BaGa2GeO6 [R-3] was studied in DFT-LDA, where its theoretical min. direct gap equals 3.639 eV.
Within r2SCAN meta-GGA, Sr3NiSb2O9 [P-3m1] is found to have an average volume per atom of 12.7 Å^3/atom.
Within r2SCAN meta-GGA, AgPt6Zr [P4/mmm, #123] is found to have an enthalpy of formation of -0.59 eV atom⁻¹.
Within PET-OMat-S (machine-learned potential), SnAlCuSe4 [Imma, #74] is found to have a lowest ω_opt(Γ) (< 0 if imaginary) of 55.72 cm⁻¹.
Within DD-r2SCANH, tetragonal SrZrO3 [I4/mcm] (at 12 GPa) is found to have a theoretical VBM–CBM gap of 6.30 eV.
Within DFT-LDA, TiFePb2O6 [Fm-3m] is found to have an electronic DOS in a window of about ±0.2 eV centered on the Fermi energy of 0.413 states/eV per atom, a spin polarisation near the Fermi level of -68.25 % and a highest spin moment of any atom of 1.680 μB.
C6H8As2 [P21/c] (at 4 GPa) was studied in rVV10, where its m_h* (harmonic average over directions) equals 0.353 mₑ.
Within r2SCAN+rVV10, NaAuF4 [P4/mmm] (remark: doubtful: it includes the strain energy of another functional's geometry) is found to have an enthalpy of formation of -1.53 eV atom⁻¹.